DFT results

## Ba<sub>2</sub>WCuO<sub>6</sub> (I4/mmm)
HSE06 hybrid DFT results
theoretical electronic band gap: 2.97 eV

## Ga2SbP (Pmc21), on the lattice of Ga2AsP
DD-r2SCANH results
theoretical electronic band gap: 1.01 eV

## TiGeSe (P4/nmm), +0.5% uniaxial strain along [100]
HSE06 hybrid DFT results
theoretical electronic band gap: 0.00 eV

## VWMoSe<sub>6</sub> (P3m1), with the lattice vectors of NbWMoSe<sub>6</sub>
HSE06 hybrid DFT results
theoretical electronic band gap: 0.00 eV

## dinitrogen oxide (N<sub>2</sub>O) (Pnma), at 8 GPa
HSE06+D3 results
theoretical electronic band gap: 7.18 eV

## CaH<sub>2</sub>F<sub>4</sub> (Fddd)
DD-RSH-CAM results
theoretical electronic band gap: 14.41 eV

## SrP<sub>2</sub>PtO<sub>6</sub> (R-3m)
GGA-PBEsol results
theoretical electronic band gap: 1.39 eV

## Nb<sub>3</sub>VO<sub>10</sub> (Pm)
HSE06+D3(BJ) results
theoretical electronic band gap: 3.24 eV